When the (100) face of tetragonal HfZrN2O (space group I4mm) (8.0 Å film) is calculated with HSE06, the ionization potential is 5.39 eV. When the (100) face of tetragonal MgLaAgSi2 (space group I-4m2) (6.4 Å film) is calculated with r2SCAN, the work function is 3.89 eV. When Ga substituting for Zn in BaLaAu2Zn2 (space group P-3m1) (1 in 8) is calculated with optPBE-vdW, the density of states within about 0.4 eV of the Fermi level is 0.741 states/eV per atom. We ran r2SCAN+SOC on Se(As) in rhombohedral K4BeAs2 (space group R-3m) (1 in 8) (remark: doubtful: it includes the strain energy of another functional's geometry) and found that its substitution energy is -0.45 eV. We ran PET-OMat-S (machine-learned potential) on rhombohedral Ba2PtCuZn6 (space group R-3m) and found that its lowest optical phonon at the zone centre (negative if imaginary) is 45.45 cm⁻¹. We ran LDA on hexagonal PtCuZn3Sn2 (space group P6_3/mmc) and found that its density of states within about 0.4 eV of the Fermi level is 0.263 states/eV per atom. We ran PBEsol on Cu(Pt) in cubic PtAg3 (space group Pm-3m) (1 in 8) and found that its density of states within about 0.4 eV of the Fermi level is 0.307 states/eV per atom. When hexagonal Ti7Ni3 (space group P6_3mc) is calculated with BLYP, the density of states within about 0.4 eV of the Fermi level is 1.331 states/eV per atom. When the (110) face of wurtzite-derived Mg2SbN3 (5.1 Å film) is calculated with HISS+SOC, the ionization potential is 6.23 eV. When tetragonal Ba2Ag4Bi3Sb (space group P-4m2) is calculated with r2SCAN, the density of states within about 0.4 eV of the Fermi level is 0.359 states/eV per atom. When Sb(Se) (site 1 of 2) in a sheet of Zr3S2Se4 (1 in 12) is calculated with r2SCAN (remark: doubtful), the work function is 5.79 eV. We ran HSE06 on the (11-20) face of trigonal AuCu5Sn6 (space group P-31m) (10.8 Å film) and found that its density of states within about 0.2 eV of the Fermi level is 0.331 states/eV per atom. When N substituting for C (site 3 of 4) in ZrTi5C6 (space group P4/mmm) (1 in 24) is calculated with r2SCAN, the density of states within about 0.4 eV of the Fermi level is 0.145 states/eV per atom. We ran r2SCAN+SOC on the (100) face of monoclinic YAgS2 (space group P2/m) (13.0 Å film) and found that its electron affinity is 2.66 eV. When the (11-20) face of rhombohedral CsReF6 (space group R-3) (4.0 Å film) is calculated with PBEsol, the surface energy is 0.07 J/m2. We ran PBEsol on Se(S) (site 1 of 2) in monoclinic Nb2S (space group C2/m) (1 in 12) and found that its density of states within about 0.4 eV of the Fermi level is 0.586 states/eV per atom. When S(Te) (site 6 of 7) in trigonal Mo3VSeTe7 (space group P3m1) (1 in 21) is calculated with PBEsol+DMFT, the largest lasting moment of a d shell in the paramagnet is 0.708 μB and the largest instantaneous moment of a d shell is 1.966 μB. When Te substituting for I in a sheet of InPbClI2 (25% Te) is calculated with PBEsol, the lattice constant a is 4.478 Å, the lattice constant b is 11.33 Å, the height between the outermost atoms is 5.338 Å, the mean distance from the doped site to its 3 nearest neighbours is 3.031 Å and the change in area per atom is 3.031 %. We ran PBEsol on O(i)^{0} in tetragonal cupric sulfate (space group P-42c) (24-atom cell) (remark: doubtful) and found that its density of states within about 0.4 eV of the Fermi level is 0.220 states/eV per atom, its spin polarisation near the Fermi level is -29.06 % and its net spin moment of the cell is 3.999 μB. We ran PBEsol on the (10-10) face of trigonal PtNi2Al3 (space group P-3m1) (7.2 Å film) (remark: doubtful) and found that its density of states within about 0.2 eV of the Fermi level is 0.468 states/eV per atom. We ran r2SCAN on hexagonal CoSn (space group P6_3/mmc) and found that its density of states within about 0.2 eV of the Fermi level is 0.862 states/eV per atom and its mean Fermi velocity is 3.404 10⁵ m/s. We ran PBEsol on Ge(Si) in orthorhombic Ti3SiO (space group Cmcm) (1 in 6) and found that its substitution energy is 0.28 eV. We ran TPSS on the (100) face of tetragonal BaSrZr2O6 (space group I-42m) (8.7 Å film) (remark: doubtful: it includes the strain energy of another functional's geometry) and found that its surface energy is 1.14 J/m2. When the (010) surface of AlSb (space group Cm) (4.8 Å film) is calculated with WC, the work function is 3.72 eV. Measurements on AlSb (zincblende, F-43m) find a work function of 4.86 eV. When rhombohedral Sn2Ge3Se2Te3 (space group R3m) is calculated with MACE-MPA-0 (machine-learned potential), the elastic constant C44 is 7.91 GPa, the Poisson's ratio (Hill average) is 0.325, the longitudinal speed of sound in a polycrystal is 2.594 km/s, the transverse speed of sound in a polycrystal is 1.320 km/s and the elastic Debye temperature is 144.2 K. When Rb(Cs) in tetragonal CsCaHF2 (space group P4/mmm) (1 in 8) is calculated with PBEsol, the substitution energy is 0.11 eV. When rhombohedral LaAuSTe (space group R-3m) is calculated with MACE-MPA-0 (machine-learned potential) (remark: doubtful: it includes the strain energy of another functional's geometry), the formation energy is -1.26 eV/atom. We ran r2SCAN on the (110) surface of ScIrCoGa (space group F-43m) (12.9 Å film) (remark: doubtful: the cells may be in different spin or electronic states, so their differences needn't come from the stated change) and found that its work function is 4.26 eV. When Rh(La)^{0} in tetragonal LaRhSn5 (space group P4/mmm) (28-atom cell) is calculated with r2SCAN, the mean outward shift of the defect site's first shell of neighbours is -0.049 Å and the largest shift of a host atom is 0.191 Å. When the (001) face of orthorhombic KInS (space group Cmcm) (12.0 Å film) is calculated with HISS, the ionization potential is 3.98 eV. We ran rev-vdW-DF2 on W(Al)^{0} (next to 8 Al, 2 Nb and 2 Ta) in orthorhombic TaNbWAl9 (space group Fmm2) (36-atom cell, from the pure elements) (remark: doubtful: it includes the strain energy of another functional's geometry) and found that its formation energy is 1.82 eV. When tetragonal Y4SiAs2Se (space group I-4m2) is calculated with r2SCAN, the density of states within about 0.2 eV of the Fermi level is 0.130 states/eV per atom.